{"formula": "Hf2TiSnC2O2", "sg": "Pm, monoclinic", "case": "1/1 superlattice", "xc": "DFT-r2SCAN", "mean nearest-neighbour (NN) distance of titanium for a coordination number of 6 [Å]": 2.375, "mean nearest-neighbour (NN) distance of tin for a coordination number of 6 [Å]": 2.719}